DFT results

[r2SCAN linear response] Ac2Cu2O5 (space group Pbam): magnon bandwidth by linear response = 377 meV, Curie-Weiss temperature by linear response = -251 K, magnon speed by linear response = 176.3 km/s, mean-field Néel temperature by linear response = 429 K
[r2SCAN linear response] CoO (cobalt(II) oxide) (space group Fm-3m): magnon bandwidth by linear response = 92 meV, mean-field Néel temperature by linear response = 422 K
[r2SCAN linear response] MnN (manganese mononitride) (space group P6_3/mmc): magnon bandwidth by linear response = 504 meV, Curie-Weiss temperature by linear response = -66 K, magnon speed by linear response = 71.5 km/s, mean-field Néel temperature by linear response = 1603 K
[r2SCAN linear response] LiYCu2O4 (space group I4/mmm) (remark: above the gap, and may be far too high): magnon bandwidth by linear response = 609 meV
[r2SCAN+U linear response] SrCa2CuFe2O7 (space group P4/mmm), transition: Néel (remark: above the gap, and may be far too high): magnon bandwidth by linear response = 589 meV